| Compound | System | Method | Remark | Result |
|---|---|---|---|---|
| isolated neutral Sr–Hg atom pair | lowest-energy state found, classical scattering from the repulsive branch, as a function of c.m. collision energy | scalar-relativistic MP2 | not checked against measurements | transport cross section at 100 eV 5.44 Å²; transport cross section at 300 eV 3.46 Å²; transport cross section at 1000 eV 1.99 Å²; transport cross section at 3000 eV 1.09 Å² |
| isolated neutral Te–Hg atom pair | lowest-energy state found, classical scattering from the repulsive branch, as a function of c.m. collision energy | scalar-relativistic MP2 | not checked against measurements | transport cross section at 100 eV 5.84 Å²; transport cross section at 300 eV 3.91 Å² |
| isolated neutral Be–Ti atom pair | lowest-energy state found, classical scattering from the repulsive branch, as a function of c.m. collision energy | scalar-relativistic r2SCAN | not checked against measurements | transport cross section at 100 eV 1.76 Å²; transport cross section at 300 eV 0.901 Å²; transport cross section at 1000 eV 0.359 Å²; transport cross section at 3000 eV 0.135 Å² |
| isolated neutral Ca–Ti atom pair | lowest-energy state found, classical scattering from the repulsive branch, as a function of c.m. collision energy | scalar-relativistic PBE0 | not checked against measurements | transport cross section at 100 eV 3.35 Å²; transport cross section at 300 eV 1.92 Å²; transport cross section at 1000 eV 0.962 Å²; transport cross section at 3000 eV 0.443 Å² |